Computed values

* hydroxylated anatase TiO₂ (001) facet with 4.7 singly coordinated OH groups per nm², adsorbed product of the step O-H* + MoO2Cl2 → O-MoO2Cl* + HCl, adsorbate coverage of 0.78 per nm²: r2SCAN on r2SCAN+rVV10 geometries (remark: the real surface's full reconstruction is left out; the product may have lower forms) shift of the vacuum level by the adsorbate (relative to the adsorbate-free surface) 0.03 eV